DFT results

Task: estimate the r2SCAN result for a neutral interstitial hydrogen atom in trigonal SrRuCoO6 (P312) (supercell size: 27 atoms).
Answer: greatest distance moved by any host atom 0.210 Å

Q: What does PBEsol give for the (10-10) facet of hexagonal GdCd3 (P6_3/mmc) (thickness t = 11.4 Å)?
A: The work function Φ is 3.3 eV.

Task: estimate the HSE06 result for a gallium-for-mercury substitution in cubic Mg3HgTe4 (P-43m) (1 out of 4).
Answer: calculated widest band gap in the vicinity of the Fermi level 1.346 eV, total magnetic moment per cell 1 μ_B and highest spin magnetic moment among all atomic sites 0.157 μ_B

Q: What does HISS give for the (010) facet of monoclinic SrSbS2I (P2_1/m) (thickness t = 10.5 Å)?
A: The calculated band-gap energy is 2.9 eV.

Q: What does r2SCAN+SOC give for trigonal MgYAu2Zn2 (P-3m1)?
A: The electronic density of states near the Fermi level (within about 0.4 eV) is 0.435 states/eV per atom.

Q: What does PBEsol give for BaSc4Al5 (P4/mmm)?
A: The formation energy per atom is -0.4 eV atom⁻¹.

Task: estimate the HISS result for the (010) facet of orthorhombic CaNi2P4 (Fddd) (thickness t = 6.9 Å).
Answer: electronic density of states near the Fermi level (within about 0.2 eV) 0.327 states/eV per atom

Task: estimate the r2SCAN result for the (110) facet of tetragonal Ti2Ni (I4/mmm) (thickness t = 12.6 Å).
Answer: average nearest-neighbor distance 2.503 Å, film thickness (nucleus to nucleus) 10.44 Å and closest atom–atom distance 2.441 Å

Q: What does PBEsol give for orthorhombic MgScPt (Pnma)?
A: The cell volume per atom is 19 Å^3/atom.

Task: estimate the HSE06 result for tetragonal Pt2Pd (I4/mmm).
Answer: electronic density of states near the Fermi level (within about 0.2 eV) 1.227 states/eV per atom and average electron speed at the Fermi level 4.514 10⁵ m/s

Task: estimate the r2SCAN result for a neutral missing lanthanum atom in tetragonal La2ScPt3Si4 (P-4m2) (supercell size: 30 atoms).
Answer: average outward movement of the atoms coordinating the defect site -0.021 Å and greatest distance moved by any host atom 0.235 Å

Q: What does HSE06 give for the (11-20) facet of trigonal Sc3HfC2S2 (P3m1) (thickness t = 8.5 Å)?
A: The work function Φ is 3.1 eV.

Q: What does r2SCAN give for a neutral missing sulfur atom (next to 1 Sn and 2 Zr) in monoclinic SnZr2MoS8 (C2/m) (24-atom supercell, referenced to the pure elements)?
A: The formation energy E_f is 2.0 eV.

Task: estimate the SevenNet-l3i5 (machine-learned potential) result for a neutral interstitial oxygen atom in tetragonal Ca8Y (I4/mmm) (supercell of 27 atoms, under calcium-rich conditions).
Answer: formation energy E_f -5.3 eV

Task: estimate the LDA result for Hf2MnO3 (P-62c) (remark: doubtful: it includes the strain energy of another functional's geometry).
Answer: formation energy per atom -2.4 eV atom⁻¹

Task: estimate the HSE06 result for Mn substituting for Ta in NiTa2O6 (P42/mnm) (1 in 8).
Answer: calculated widest band gap in the vicinity of the Fermi level 1.981 eV, calculated gap between the highest occupied and lowest unoccupied levels 0.186 eV and highest spin magnetic moment among all atomic sites 2.832 μ_B

Q: What does HLE17 give for Zn substituting for Cd in CdF2 (P42/mnm) (1 in 8)?
A: The calculated widest band gap in the vicinity of the Fermi level is 5.028 eV and the calculated gap between the highest occupied and lowest unoccupied levels is 5.028 eV.
In experiments on undoped CdF2 (cubic fluorite, Fm-3m), the band gap is 8.0 eV.

Task: estimate the PBEsol result for a neutral missing magnesium atom in hexagonal cesium magnesium bromide (P6_3/mmc) (30-atom supercell, referenced to the pure elements).
Answer: formation energy E_f 6.5 eV

Q: What does PBEsol give for rhombohedral Sc4Ir3Ag (R-3m)?
A: The electronic density of states near the Fermi level (within about 0.2 eV) is 0.494 states/eV per atom, the arithmetic mean of the Voigt and Reuss shear moduli is 49.93 GPa, the E_VRH is 135.2 GPa, the single-crystal elastic constant C11 is 235.3 GPa, the single-crystal elastic constant C12 is 125.9 GPa and the single-crystal elastic constant C13 is 106.0 GPa.

Q: What does rev-vdW-DF2 give for the (100) facet of tetragonal Cs2TcBr4I2 (I4/mmm) (thickness t = 7.8 Å)?
A: The work function Φ is 5.4 eV.

Q: What does LAK give for tetragonal Pb4Sb2O (I4mm) (remark: doubtful: it includes the strain energy of another functional's geometry)?
A: The formation energy per atom is -0.3 eV atom⁻¹.

Task: estimate the HSE06 result for the (010) surface of MgAg5Ga6 (C2/m) (8.8 Å film).
Answer: work function Φ 4.2 eV

Task: estimate the r2SCAN result for a neutral Zn-on-Pt antisite in Pt2CuZn (P4/mmm) (32-atom cell).
Answer: average outward movement of the atoms coordinating the defect site -0.016 Å and greatest distance moved by any host atom 0.085 Å

Task: estimate the r2SCAN+rVV10 result for a 2D slab of monoclinic TlAu3O6 (C2/m) (N = 2 layers).
Answer: calculated minimum vertical band gap 2.138 eV

Q: What does HSE06 give for the (0001) facet of trigonal CdSb2 (P-3m1) (thickness t = 21.9 Å) (remark: doubtful: it includes the strain energy of another functional's geometry)?
A: The specific surface energy is 0.9 J m⁻².

Q: What does N12 give for monoclinic HgIn4Sb4Te (Cm)?
A: The calculated band-gap energy is 0.0 eV.

Task: estimate the r2SCAN+SOC result for neutral antisite lead on the cadmium sublattice (next to 2 Se and 2 Te) in orthorhombic PbCd3Se3Te (Pmm2) (32-atom supercell, referenced to the pure elements) (remark: doubtful: it includes the strain energy of another functional's geometry).
Answer: formation energy E_f 1.1 eV

Task: estimate the PBEsol result for ScMnFe4 (F-43m).
Answer: electronic density of states near the Fermi level (within about 0.4 eV) 1.051 states/eV per atom, spin polarization near E_F 29.89 % and highest spin magnetic moment among all atomic sites 3.222 μ_B

Task: estimate the r2SCAN result for neutral antisite zinc on the cadmium sublattice (site 1 of 2) in orthorhombic Mg3Cd3Zn2O8 (Amm2) (supercell size: 32 atoms).
Answer: average outward movement of the atoms coordinating the defect site -0.088 Å and greatest distance moved by any host atom 0.116 Å

Task: estimate the LDA result for the (110) surface of Ti3FeN (Cmcm) (11.4 Å film).
Answer: work function Φ 3.1 eV

Task: estimate the PBEsol result for a silicon-for-antimony substitution (next to 4 Ga) in rhombohedral Ga3Al2P3Sb2 (R3m) (1 out of 8).
Answer: ΔE_sub 0.1 eV

Task: estimate the optPBE-vdW result for a gold-for-copper substitution (site 4 of 5) in orthorhombic Pt3AgCu8 (Pmmm) (1 out of 32).
Answer: electronic density of states near the Fermi level (within about 0.4 eV) 0.434 states/eV per atom